Computed values

OH-terminated amorphous SiO2 (4.1 OH nm⁻²), reaction [C4H9O3P]H* + MoOCl4 → [C4H9O3P]MoOCl3* + HCl at a full inhibitor layer of butylphosphonic acid (bound by BuPO3H2 + OH* → PC4H10O3* + H2O; 3.4 per nm²), 1.45 nm² surface unit cell, gas-phase pressure of 10 Pa by transition-state theory on HSE06-D3(BJ)//r2SCAN+rVV10 (remark: not checked against measurements; a chelated product may be lower; an unconfirmed saddle; one patch of a glass that a learned potential made; the slab has a lower form; with estimated vibrations) => log10(net TOF / s⁻¹) at 250 °C, without competing reactions -2.1, log10(net TOF / s⁻¹) at 400 °C, without competing reactions -1.7, log10(net TOF / s⁻¹) at 550 °C, without competing reactions -1.4
amorphous InGaZnO4 (cooled at 270 K/ps), Zn atom (neighbours O at 1.87, 1.90 and 1.93 Å; nearest metal In at 2.99 Å; 1.94 Å from the defect) at an O vacancy (charge +2; the missing O was bonded to 1 In and 3 Zn; nearest metals Zn at 1.9 Å, Zn at 2.1 Å, In at 2.6 Å, Zn at 2.9 Å and Ga at 3.3 Å) by r2SCAN (remark: not checked against measurements; a learned potential made the glass; includes a lasting rearrangement of the glass; without the cell's charged background, about 0.2 eV higher per unit of positive charge; with the core hole its sign may differ) => Zn 1s binding energy shift in the initial-state approximation, relative to the Zn mean in the pristine film 0.62 eV, initial-state contribution to the Zn 1s binding energy shift, referenced to the same atom with no defect present 0.81 eV